Computed values

| crystal | space group | method | calculated band gap [eV] |
|---|---|---|---|
| Ca2TiO4 | Pnma | GW (G₀W₀@r2SCAN) | 6.74 |
| FeHfTaO6 | P42nm | HSE06 | 3.63 |